DFT results

HISS gives (V_O + N) near the interface of monolayer WS2 with an overlying amorphous HfO2 film (1.1 Å into the amorphous HfO2 from interface 1) (remark: one site in one model; the defect moves or rebonds away from this site; a lower structure may be missing; not checked against measurements) a passivation energy with atoms taken from or released to N2 molecules, E_F at mid-gap of 1L WS2 (negative exothermic) of 2.79 eV and a passivation reaction energy (negative if exothermic) from NH3, releasing 3/2 H2 (Fermi level at mid-gap of monolayer WS2) of 4.01 eV.